With r2SCAN meta-GGA, we obtain for monoclinic ordered Hf$_{0.5}$Zr$_{0.5}$PtSe$_{2}$Te$_{2}$ in Cm, no. 8 (remark: doubtful: it includes the strain energy of another functional's geometry) a ΔH$_{mix}$ relative to HfPtSe$_{2}$Te$_{2}$ (P3m1) and ZrPtSe$_{2}$Te$_{2}$ (P3m1) of 0.154 meV atom⁻¹.